Compound	System	Theory	Remark	Gibbs free energy at 25 °C of the upper point relative to the lower point (points taken from the ωB97M-V barrier) [kJ/mol]
aqueous cleavage of the Si-N bond of SiF-NH at a corner of the cage Si4(NH)6, whose other corners bear H (a cluster model of silicon nitride) by water	in neat water with 3 additional explicit waters, associative route	B3LYP-D4/C-PCM	this method missed its lab check; ωB97M-V's Si-N barriers are far below those from measured etch rates	72.4
Ge wet-etch step modeled by Ge-Ge cleavage of the GeH(GeH3)(OH)-GeH3 cluster with HF in water	3 additional explicit water molecules, 1 M etchant, direct pathway without adduct formation	B3LYP-D4/C-PCM	this method missed its lab check; ωB97M-V's barriers for Ge and SiGe are far above those from measured etch rates	140.3
aqueous cleavage of the Si-O bond of SiF-O at a corner of the cube Si8O12, whose other corners bear H (a cluster model of SiO2) by H3PO4	plus 3 explicit H2O, etchant conc. 1 M, proceeding associatively	B3LYP-D4/C-PCM	this method missed its lab check	63.1
aqueous cleavage of the Si-N bond of SiF2-NH in the ring SiF2NH(SiH2NH)2 (a cluster model of silicon nitride) by water	in neat water with 3 additional explicit waters, associative route	B3LYP-D4/C-PCM	this method missed its lab check; ωB97M-V's Si-N barriers are far below those from measured etch rates	64.9
the aqueous cleavage of the Ge-O bond of Ge(OH)3-OGe(OH)3 (a cluster model of GeO2) by Cl⁻	3 further explicit waters, etchant at 1 mol/L, associative path	B3LYP-D4/C-PCM	this method missed its lab check	70.9
aqueous cleavage of the Si-N bond of Si(NH2)2-NH in the ring Si(NH2)2NH(SiH2NH) (a cluster model of silicon nitride) by HF with H3O⁺	with 3 extra water molecules treated explicitly, 1 mol L⁻¹ preassembled etchant, via an associative pathway	B3LYP-D4/C-PCM	this method missed its lab check; ωB97M-V's Si-N barriers are far below those from measured etch rates	20.3
rupture of the Si–Ge linkage of SiH2(GeH3)-GeH3 (a molecular model of SiGe) on attack by HF together with CH3COOH in water	with 3 extra water molecules treated explicitly, 1 mol L⁻¹ preassembled etchant, via an associative pathway	B3LYP-D4/C-PCM	this method missed its lab check; ωB97M-V's barriers for Ge and SiGe are far above those from measured etch rates	108.3
the aqueous cleavage of the Si-O bond of Si(OH)3-OSiH3 (a cluster model of SiO2) by F⁻	4 further explicit waters, etchant at 1 mol/L, associative path	B3LYP-D4/C-PCM	this method missed its lab check	68.7
HF-induced splitting of Si(OSiH3)2(OCH3)-OSiH3 (SiO2 model cluster) at its Si–O bond with H3O⁺ as co-reactant under aqueous conditions	with 3 extra water molecules treated explicitly, 1 mol L⁻¹ preassembled etchant, via an associative pathway	B3LYP-D4/C-PCM	this method missed its lab check	65.6
aqueous-phase hydrolysis of the Si-N linkage by water in the Si(CH3)(OH)2-NHSiH3 cluster representing SiCN	in neat water with 3 additional explicit waters, associative route	B3LYP-D4/C-PCM	this method missed its lab check; ωB97M-V's Si-N barriers are far below those from measured etch rates	102.8
the aqueous cleavage of the Hf-O bond of Hf(OH)3-OY(OH)2(H2O) (a cluster model of doped or mixed HfO2) by F⁻	3 further explicit waters, etchant at 1 mol/L, a path on which the metal first binds the new group	B3LYP-D4/C-PCM	this method missed its lab check; the metal has fewer neighbors than in many solids, so may react far more easily than its film; the metal may hold too few waters; ωB97M-V's barriers on metals are below measured ones; forms with a further bridge, which can be much lower, were left out	45.2
Si nitride Si-N scission by HF (Si(NH2)(OH)2-NH2 cluster, aqueous phase)	plus 3 explicit H2O, etchant conc. 1 M, proceeding associatively	B3LYP-D4/C-PCM	this method missed its lab check; ωB97M-V's Si-N barriers are far below those from measured etch rates	36.8
Si–C scission (cluster: Si(OSiH3)(OH)2-CH3, model for: low-k SiCOH, etchant: aq. F⁻)	plus 3 explicit H2O, etchant conc. 1 M, proceeding associatively	B3LYP-D4/C-PCM	this method missed its lab check	191.6
reaction in water of the H2PO4⁻ anion with the silicon nitride model compound Si(NH2)2F-NHSiH3 to break the Si–N bond	plus 3 explicit H2O, etchant conc. 1 M, proceeding associatively	B3LYP-D4/C-PCM	this method missed its lab check; probably overstates the barrier, as another protonated group would leave first; rough, as its top isn't a saddle; ωB97M-V's Si-N barriers are far below those from measured etch rates	37.1
the aqueous cleavage of the Si-Ge bond of SiH(GeH3)2-GeH3 (a cluster model of SiGe) by HF2⁻	3 further explicit waters, etchant at 1 mol/L, associative path	B3LYP-D4/C-PCM	this method missed its lab check; rough, as its top isn't a saddle; ωB97M-V's barriers for Ge and SiGe are far above those from measured etch rates	112.8
aqueous-phase scission of the boron–nitrogen bond in B(OH)2-NHSiH3 (a molecular model for SiBN) by HF	plus 3 explicit H2O, etchant conc. 1 M, proceeding associatively	B3LYP-D4/C-PCM	this method missed its lab check	74.0